DFT results

crystal	symmetry	system	functional	volume [Å^3/atom]
Ta2WGe2	P4/mbm	+1.5% biaxial strain in the (001) plane	r2SCAN+SOC	16.3